Calculated properties

| Crystal | Space group | Case | Functional | Remark | Result |
|---|---|---|---|---|---|
| GaNb | I41/amd | (001) surface plane, 4.9 Å thick layer | LDA | - | electronic DOS in a window of about ±0.2 eV centered on the Fermi energy 0.357 states/eV per atom |
| Sc3Y4 | I4/mmm | (101) surface plane, 10.2 Å thick layer | HSE06 | - | electronic DOS in a window of about ±0.2 eV centered on the Fermi energy 1.167 states/eV per atom |
| Zr4ZnIn | C2/m | - | r²SCAN | - | electronic DOS in a window of about ±0.2 eV centered on the Fermi energy 0.816 states/eV per atom |
| AlZnPdBa | R3m | (11-20) surface plane, 8.7 Å thick layer | PBEsol | doubtful | electronic DOS in a window of about ±0.2 eV centered on the Fermi energy 0.784 states/eV per atom |
| AlCuNiTi | F-43m | (110) surface plane, 10.4 Å thick layer | LDA | - | electronic DOS in a window of about ±0.2 eV centered on the Fermi energy 0.689 states/eV per atom |
| AlAu2 | Pnma | (001) surface plane, 4.4 Å thick layer | HSE06 | doubtful | electronic DOS in a window of about ±0.2 eV centered on the Fermi energy 0.409 states/eV per atom |
| CuNiZr2 | P21/m | (010) surface plane, 6.2 Å thick layer | BLYP | - | electronic DOS in a window of about ±0.2 eV centered on the Fermi energy 1.073 states/eV per atom |
| CoPt2Ni | Pmm2 | (110) surface, 8.6 Å film | PBEsol | - | electronic DOS in a window of about ±0.2 eV centered on the Fermi energy 1.188 states/eV per atom; near-E_F spin polarization -56.90 %; largest atomic spin magnetic moment 1.994 μ_B |